Calculated properties

YGa2 (P6/mmm), +1.5% uniaxial strain along [0001] by DFT (r2SCAN) (remark: doubtful: two programs disagree under PBEsol) → lowest zone-center optical phonon frequency (negative if imaginary) 27.30 cm-1
In4ZnMgO8 (F-43m), under biaxial strain of -2% in the (001) plane by DFT (PBE) → electron band mass 0.21 m0